First-principles data

compound & space group & system & theory & largest lasting moment of a d shell in the paramagnet [μB] & largest instantaneous moment of a d shell [μB] \\
\hline
Mo3GaSe3 & P63/m & Zn substituting for Ga, 1 in 4 & PBEsol+DMFT & 0.047 & 1.719 \\
L12 VCo3 & - & hafnium at the vanadium position (Hf_V), 25% Hf & PBEsol+DMFT & 0.234 & 1.845 \\